DFT results

When Cs9Fe2O8 [C2/c] is calculated with r2SCAN+U, the 5p orbital population per Cs atom (occupied states) is 5.9, the DOS-weighted average of E − E_F over occupied Cs 5p states is -9.00 eV, the 3d orbital population per Fe atom (occupied states) is 5.8, the DOS-weighted average of E − E_F over occupied Fe 3d states is -4.96 eV, the 2p orbital population per O atom (occupied states) is 5.3 and the DOS-weighted average of E − E_F over occupied O 2p states is -1.96 eV. When LaRh3Ga2 [P6/mmm] is calculated with r²SCAN, the 5d orbital population per La atom (occupied states) is 2.0, the DOS-weighted average of E − E_F over occupied La 5d states is -2.60 eV, the 4f orbital population per La atom (occupied states) is 0.2, the DOS-weighted average of E − E_F over occupied La 4f states is -1.78 eV, the 4d orbital population per Rh atom (occupied states) is 8.4 and the DOS-weighted average of E − E_F over occupied Rh 4d states is -2.33 eV. When Pd9CuIn2 [P4/mmm] is calculated with r²SCAN, the 4d orbital population per Pd atom (occupied states) is 9.4, the DOS-weighted average of E − E_F over occupied Pd 4d states is -2.58 eV, the 3d orbital population per Cu atom (occupied states) is 9.7, the DOS-weighted average of E − E_F over occupied Cu 3d states is -2.24 eV, the 5s orbital population per In atom (occupied states) is 1.1 and the DOS-weighted average of E − E_F over occupied In 5s states is -6.22 eV. When Nb5Si3 [I4/mcm] is calculated with r²SCAN, the 4d orbital population per Nb atom (occupied states) is 4.3, the DOS-weighted average of E − E_F over occupied Nb 4d states is -2.61 eV, the 3p orbital population per Si atom (occupied states) is 2.8 and the DOS-weighted average of E − E_F over occupied Si 3p states is -3.88 eV. We ran r²SCAN on Ag6InO8Cl [Fm-3m] and found that its 4d orbital population per Ag atom (occupied states) is 9.3, its DOS-weighted average of E − E_F over occupied Ag 4d states is -4.23 eV, its 5s orbital population per In atom (occupied states) is 0.6, its DOS-weighted average of E − E_F over occupied In 5s states is -5.65 eV, its 5p orbital population per In atom (occupied states) is 0.7 and its DOS-weighted average of E − E_F over occupied In 5p states is -4.36 eV. When ZrNi6In [P4/mmm] is calculated with r²SCAN, the 5p orbital population per In atom (occupied states) is 2.5 and the DOS-weighted average of E − E_F over occupied In 5p states is -4.02 eV. We ran r²SCAN on Ag2VO2(AsO4) [P-1] and found that its 4d orbital population per Ag atom (occupied states) is 9.8, its Ag 4d-band center vs. VBM (occupied states) is -1.70 eV, its 3d orbital population per V atom (occupied states) is 2.9, its V 3d-band center vs. VBM (occupied states) is -4.14 eV, its 4s orbital population per As atom (occupied states) is 0.5 and its As 4s-band center vs. VBM (occupied states) is -9.59 eV. When Rb4I3Br [Cmmm] is calculated with r2SCAN+rVV10, the 4p orbital population per Rb atom (occupied states) is 6.0, the Rb 4p-band center vs. VBM (occupied states) is -9.39 eV, the 5p orbital population per I atom (occupied states) is 5.7, the I 5p-band center vs. VBM (occupied states) is -0.48 eV, the 4p orbital population per Br atom (occupied states) is 5.8 and the Br 4p-band center vs. VBM (occupied states) is -0.94 eV.